First-principles data

(001)-oriented cubic TaC surface, 6.7 Å thin film | r²SCAN+rVV10 (remark: doubtful: it includes the strain energy of another functional's geometry) | specific surface energy: 2.0 J m⁻² [experiment: TaC (phase not stated): mean surface energy 1.29 J/m² (1373 K)]
(101)-oriented Sr2SbBr surface (I41/amd, no. 141), 5.8 Å thin film | PET-MAD-S 1.6 (machine-learned potential) | specific surface energy: 0.4 J m⁻²
(100)-oriented HfTiZnGa surface (I-4m2, no. 119), 8.2 Å thin film | DFT (LDA) (remark: doubtful: it includes the strain energy of another functional's geometry) | specific surface energy: 2.0 J m⁻²
(001)-oriented ScW surface (P4/nmm, no. 129), 15.0 Å thin film | SOGGA (remark: doubtful: it includes the strain energy of another functional's geometry) | specific surface energy: 0.9 J m⁻²
RhPdAgIn (F-43m), (110) surface, 6.7 Å film | MACE-MPA-0 (machine-learned potential) | specific surface energy: 1.1 J m⁻²
(11-20)-oriented TaWMo2P4 surface (P3m1, no. 156), 8.1 Å thin film | hybrid DFT (HSE06) (remark: doubtful: it includes the strain energy of another functional's geometry) | specific surface energy: 2.7 J m⁻²
(110)-oriented LiNbOsSn surface (F-43m, no. 216), 8.9 Å thin film | r²SCAN+D3(BJ)-ATM+SOC (remark: doubtful: it includes the strain energy of another functional's geometry) | specific surface energy: 2.3 J m⁻²
(11-20)-oriented Pb3Sn2Se2Te3 surface (R3m, no. 160), 4.4 Å thin film | HSEsol (remark: doubtful: it includes the strain energy of another functional's geometry) | specific surface energy: 0.2 J m⁻²
(11-20)-oriented InGa3P3Sb surface (P3m1, no. 156), 10.1 Å thin film | hybrid DFT (HSE06) (remark: doubtful: it includes the strain energy of another functional's geometry) | specific surface energy: 0.5 J m⁻²
LaScCu4 (P6/mmm), (10-10) surface, 3.7 Å film | DFT (r2SCAN) | specific surface energy: 1.6 J m⁻²
(11-20)-oriented Ru2IrCo surface (P-6m2, no. 187), 4.0 Å thin film | SevenNet-l3i5 (machine-learned potential) | specific surface energy: 2.7 J m⁻²
(010)-oriented NiAuZn3 surface (P21/m, no. 11), 7.3 Å thin film | hybrid DFT (HSE06) (remark: doubtful: it includes the strain energy of another functional's geometry) | specific surface energy: 1.3 J m⁻²
(010)-oriented ordered Ga0.75Al0.25N surface (Cm, no. 8), 4.7 Å thin film | DFT-PBEsol | specific surface energy: 2.1 J m⁻²
(10-10)-oriented BaV2CoO8 surface (P-3, no. 147), 4.5 Å thin film | SevenNet-0 (machine-learned potential) | specific surface energy: 0.3 J m⁻²
(100)-oriented PtNi8 surface (I4/mmm, no. 139), 3.7 Å thin film | DFT (r2SCAN) | specific surface energy: 2.3 J m⁻²
(100)-oriented NbZnGa surface (P4/nmm, no. 129), 3.7 Å thin film | hybrid DFT (HSE06) (remark: doubtful: it includes the strain energy of another functional's geometry) | specific surface energy: 1.8 J m⁻²
(111)-oriented WO2 surface (Fm-3m, no. 225), 14.1 Å thin film | DFT-PBEsol | specific surface energy: 1.1 J m⁻²
(100)-oriented Na2HgSnSe4 surface (I-4, no. 82), 13.5 Å thin film | DFT (r2SCAN) | specific surface energy: 0.2 J m⁻²
(110)-oriented NbWMo surface (I4mm, no. 107), 11.2 Å thin film | DFT (r2SCAN) | specific surface energy: 3.0 J m⁻²
(100)-oriented TiPt7 surface (I4/mmm, no. 139), 7.8 Å thin film | MEAM (force field) | specific surface energy: 2.5 J m⁻²
(100)-oriented Ta5Mo surface (C2/m, no. 12), 9.8 Å thin film | EAM (force field) | specific surface energy: 2.5 J m⁻²
(10-10)-oriented Sc2Fe3Al surface (P63/mmc, no. 194), 12.9 Å thin film | DFT-PBEsol | specific surface energy: 2.2 J m⁻²
(10-10)-oriented Na2ThF6 surface (P321, no. 150), 5.2 Å thin film | HISS (remark: doubtful: it includes the strain energy of another functional's geometry) | specific surface energy: 0.3 J m⁻²
rutile-type PdF2 (P42/mnm), (001) surface, 8.7 Å film | SevenNet-l3i5 (machine-learned potential) | specific surface energy: 0.5 J m⁻²